Simulation summary

amorphous Al0.85Sc0.15OxNy (N/(N+O) = 0.5) was studied in r²SCAN+rVV10 (remark: a learned potential made the glass; this method failed its lab check; its conductivities tend to be low), where its Allen–Feldman thermal conductivity κAF at T = 600 K equals 1.71 W/(m·K). amorphous Ga5Ge10Se85 was studied in r²SCAN+rVV10 (remark: a learned potential made the glass; this method failed its lab check; its conductivities tend to be low), where its Allen–Feldman thermal conductivity κAF at T = 100 K equals 0.123 W/(m·K), its Allen–Feldman thermal conductivity κAF at T = 150 K equals 0.129 W/(m·K), its Allen–Feldman thermal conductivity κAF at T = 200 K equals 0.131 W/(m·K), its Allen–Feldman thermal conductivity κAF at T = 250 K equals 0.133 W/(m·K), its Allen–Feldman thermal conductivity κAF at T = 400 K equals 0.134 W/(m·K) and its Allen–Feldman thermal conductivity κAF at T = 500 K equals 0.135 W/(m·K). amorphous Al0.65Zr0.24Si0.11O1.675 was studied in r²SCAN+rVV10 (remark: a learned potential made the glass; this method failed its lab check; its conductivities tend to be low), where its Allen–Feldman thermal conductivity κAF at T = 100 K equals 0.476 W/(m·K), its Allen–Feldman thermal conductivity κAF at T = 150 K equals 0.717 W/(m·K), its Allen–Feldman thermal conductivity κAF at T = 200 K equals 0.899 W/(m·K), its Allen–Feldman thermal conductivity κAF at T = 250 K equals 1.03 W/(m·K), its Allen–Feldman thermal conductivity κAF at T = 400 K equals 1.26 W/(m·K) and its Allen–Feldman thermal conductivity κAF at T = 500 K equals 1.33 W/(m·K). Within r²SCAN+rVV10, amorphous C26H24O6Si44 (2.116 g/cm3) (remark: a learned potential made the glass; this method failed its lab check; its conductivities tend to be low) is found to have an Allen–Feldman thermal conductivity κAF at T = 600 K of 0.743 W/(m·K). amorphous Hf0.88Te0.12O2 was studied in r²SCAN+rVV10 (remark: a learned potential made the glass; this method failed its lab check; its conductivities tend to be low), where its Allen–Feldman thermal conductivity κAF at T = 100 K equals 0.384 W/(m·K), its Allen–Feldman thermal conductivity κAF at T = 150 K equals 0.528 W/(m·K), its Allen–Feldman thermal conductivity κAF at T = 200 K equals 0.639 W/(m·K), its Allen–Feldman thermal conductivity κAF at T = 250 K equals 0.720 W/(m·K), its Allen–Feldman thermal conductivity κAF at T = 400 K equals 0.854 W/(m·K) and its Allen–Feldman thermal conductivity κAF at T = 500 K equals 0.895 W/(m·K). Within r²SCAN+rVV10, amorphous Sb13Te87 (remark: a learned potential made the glass; this method failed its lab check; its conductivities tend to be low) is found to have an Allen–Feldman thermal conductivity κAF at T = 600 K of 0.151 W/(m·K). Within r²SCAN+rVV10, amorphous Y0.64Hf0.36O1.68 (remark: a learned potential made the glass; this method failed its lab check; its conductivities tend to be low) is found to have an Allen–Feldman thermal conductivity κAF at T = 100 K of 0.458 W/(m·K), an Allen–Feldman thermal conductivity κAF at T = 150 K of 0.626 W/(m·K), an Allen–Feldman thermal conductivity κAF at T = 200 K of 0.741 W/(m·K), an Allen–Feldman thermal conductivity κAF at T = 250 K of 0.819 W/(m·K), an Allen–Feldman thermal conductivity κAF at T = 400 K of 0.936 W/(m·K) and an Allen–Feldman thermal conductivity κAF at T = 500 K of 0.970 W/(m·K). Within r²SCAN+rVV10, amorphous Zr0.8Mg0.12Sr0.08OxNy (N/(N+O) = 0.17) (remark: a learned potential made the glass; this method failed its lab check; its conductivities tend to be low) is found to have an Allen–Feldman thermal conductivity κAF at T = 100 K of 0.465 W/(m·K), an Allen–Feldman thermal conductivity κAF at T = 150 K of 0.655 W/(m·K), an Allen–Feldman thermal conductivity κAF at T = 200 K of 0.789 W/(m·K), an Allen–Feldman thermal conductivity κAF at T = 250 K of 0.882 W/(m·K), an Allen–Feldman thermal conductivity κAF at T = 400 K of 1.03 W/(m·K) and an Allen–Feldman thermal conductivity κAF at T = 500 K of 1.07 W/(m·K).